- P42/nmc-phase Hf<sub>0.5</sub>Zr<sub>0.5</sub>O<sub>2</sub> whose cation sites are 6.25% La and whose anion sites are 3.12% Cl, relaxed lattice parameters and positions (zero stress), one Hf<sub>15</sub>Zr<sub>15</sub>La<sub>2</sub>O<sub>62</sub>Cl<sub>2</sub> SQS, no configurational averaging: r2SCAN+rVV10 (remark: not checked against measurements; the tetragonal cell is distorted, and is tetragonal only on average) Hill-averaged bulk modulus 194 GPa, isotropic aggregate shear modulus, (G<sub>V</sub> + G<sub>R</sub>)/2 67 GPa
- polar orthorhombic Pca21 phase of HfO<sub>2</sub> with sulfur on 3.12% of the anion sites, Hf<sub>32</sub>O<sub>62</sub>S<sub>2</sub> supercell, zero stress: r2SCAN meta-GGA (remark: not checked against measurements) Hill-averaged bulk modulus 212 GPa, isotropic aggregate shear modulus, (G<sub>V</sub> + G<sub>R</sub>)/2 110 GPa
- monoclinic (P21/c) Hf0.5Zr0.5O2 with Al on 3.12% of the cation sites, Gd on 3.12% of the cation sites and compensating vacancies on 1.56% of the O sites, stress-free, one quasi-random Hf15Zr15AlGdO63 cell: r2SCAN+rVV10 (remark: not checked against measurements) Hill-averaged bulk modulus 183 GPa, isotropic aggregate shear modulus, (G<sub>V</sub> + G<sub>R</sub>)/2 97 GPa
- polar o-Hf<sub>0.5</sub>Zr<sub>0.5</sub>O<sub>2</sub> co-doped on the cation sublattice with Y (6.25%) and P (6.25%), relaxed lattice parameters and positions (zero stress), one Hf<sub>14</sub>Zr<sub>14</sub>Y<sub>2</sub>P<sub>2</sub>O<sub>64</sub> SQS, no configurational averaging: HSE06 hybrid DFT (remark: not checked against measurements) Hill-averaged bulk modulus 157 GPa, isotropic aggregate shear modulus, (G<sub>V</sub> + G<sub>R</sub>)/2 80 GPa
- monoclinic Hf<sub>0.5</sub>Zr<sub>0.5</sub>O<sub>2</sub> (P21/c) alloyed with Sr and Ta at 3.12% and 6.25% of the metal sites, respectively, relaxed lattice parameters and positions (zero stress), one Zr<sub>15</sub>Hf<sub>14</sub>Ta<sub>2</sub>SrO<sub>64</sub> SQS, no configurational averaging: r2SCAN+rVV10 (remark: not checked against measurements) Hill-averaged bulk modulus 172 GPa, isotropic aggregate shear modulus, (G<sub>V</sub> + G<sub>R</sub>)/2 96 GPa
- polar orthorhombic (Pca21) Hf0.5Zr0.5O2 with Y on 3.12% of the cation sites and F on 1.56% of the anion sites, stress-free, one quasi-random Zr16Hf15YO63F cell: DFT-LDA (remark: not checked against measurements) Hill-averaged bulk modulus 229 GPa, isotropic aggregate shear modulus, (G<sub>V</sub> + G<sub>R</sub>)/2 113 GPa
- Pca21 HfO<sub>2</sub> with N replacing 3.12% of the anions and H replacing 3.12% of the anions, Hf<sub>32</sub>O<sub>60</sub>N<sub>2</sub>H<sub>2</sub> supercell, zero stress: DFT-LDA (remark: not checked against measurements) Hill-averaged bulk modulus 239 GPa, isotropic aggregate shear modulus, (G<sub>V</sub> + G<sub>R</sub>)/2 116 GPa
- tetragonal (P42/nmc) ZrO2 with La on 6.25% of the cation sites and Cl on 3.12% of the anion sites, stress-free, one quasi-random Zr30La2O62Cl2 cell: r2SCAN+rVV10 (remark: not checked against measurements; the tetragonal cell is distorted, and is tetragonal only on average) Hill-averaged bulk modulus 184 GPa, isotropic aggregate shear modulus, (G<sub>V</sub> + G<sub>R</sub>)/2 67 GPa
- Mg-doped, O-deficient Pca2_1 ZrO<sub>2</sub> with Mg on 3.12% of cation sites and O vacancies on 1.56% (charge-compensating) plus 1.56% (uncompensated) of the O sites, relaxed lattice parameters and positions (zero stress), one Zr<sub>31</sub>MgO<sub>62</sub> SQS, no configurational averaging: r2SCAN+rVV10 (remark: not checked against measurements) Hill-averaged bulk modulus 203 GPa, isotropic aggregate shear modulus, (G<sub>V</sub> + G<sub>R</sub>)/2 100 GPa
- monoclinic ZrO<sub>2</sub> (P21/c) alloyed with Sr and W at 6.25% and 6.25% of the metal sites, respectively, relaxed lattice parameters and positions (zero stress), one Zr<sub>28</sub>Sr<sub>2</sub>W<sub>2</sub>O<sub>64</sub> SQS, no configurational averaging: r2SCAN+rVV10 (remark: not checked against measurements) Hill-averaged bulk modulus 143 GPa, isotropic aggregate shear modulus, (G<sub>V</sub> + G<sub>R</sub>)/2 83 GPa
- vacancy-compensated Ho-doped Pca2₁ HfO<sub>2</sub>, Ho on 12.5% of cation sites and vacancies on 3.12% of O sites, relaxed lattice parameters and positions (zero stress), one Hf<sub>28</sub>Ho<sub>4</sub>O<sub>62</sub> SQS, no configurational averaging: r2SCAN meta-GGA (remark: not checked against measurements) Hill-averaged bulk modulus 207 GPa, isotropic aggregate shear modulus, (G<sub>V</sub> + G<sub>R</sub>)/2 94 GPa
- polar o-HfO<sub>2</sub> co-doped on the cation sublattice with Sc (6.25%) and V (6.25%), relaxed lattice parameters and positions (zero stress), one Hf<sub>28</sub>Sc<sub>2</sub>V<sub>2</sub>O<sub>64</sub> SQS, no configurational averaging: HSE06 hybrid DFT (remark: not checked against measurements; uncertain, as one strain is very soft) Hill-averaged bulk modulus 170 GPa, isotropic aggregate shear modulus, (G<sub>V</sub> + G<sub>R</sub>)/2 86 GPa
- t-phase Hf<sub>0.25</sub>Zr<sub>0.75</sub>O<sub>2</sub> (space group P42/nmc) with 3.12 cation% Si, relaxed lattice parameters and positions (zero stress), one Zr<sub>24</sub>Hf<sub>7</sub>SiO<sub>64</sub> SQS, no configurational averaging: r2SCAN+rVV10 (remark: not checked against measurements) Hill-averaged bulk modulus 188 GPa, isotropic aggregate shear modulus, (G<sub>V</sub> + G<sub>R</sub>)/2 55 GPa
- polar o-ZrO<sub>2</sub> co-doped on the cation sublattice with Sr (6.25%) and Ta (12.5%), relaxed lattice parameters and positions (zero stress), one Zr<sub>26</sub>Ta<sub>4</sub>Sr<sub>2</sub>O<sub>64</sub> SQS, no configurational averaging: r2SCAN+rVV10 (remark: not checked against measurements) Hill-averaged bulk modulus 195 GPa, isotropic aggregate shear modulus, (G<sub>V</sub> + G<sub>R</sub>)/2 95 GPa
- monoclinic (P21/c) HfO2 with Al on 6.25% of the cation sites and W on 3.12% of the cation sites, stress-free, one quasi-random Hf29Al2WO64 cell: r2SCAN+rVV10 (remark: not checked against measurements) Hill-averaged bulk modulus 201 GPa, isotropic aggregate shear modulus, (G<sub>V</sub> + G<sub>R</sub>)/2 96 GPa
- monoclinic Hf<sub>0.75</sub>Zr<sub>0.25</sub>O<sub>2</sub>, space group P21/c, doped with yttrium (12.5% of cation sites) and containing 3.12% compensating oxygen vacancies, relaxed lattice parameters and positions (zero stress), one Hf<sub>21</sub>Zr<sub>7</sub>Y<sub>4</sub>O<sub>62</sub> SQS, no configurational averaging: r2SCAN+rVV10 (remark: not checked against measurements) Hill-averaged bulk modulus 190 GPa, isotropic aggregate shear modulus, (G<sub>V</sub> + G<sub>R</sub>)/2 91 GPa